| crystal | symmetry | theory | heat of formation [eV/atom] |
|---|---|---|---|
| rhombohedral Zn$_5$HgSSe$_5$ | #146 | hybrid DFT (HSE06) | -0.76 |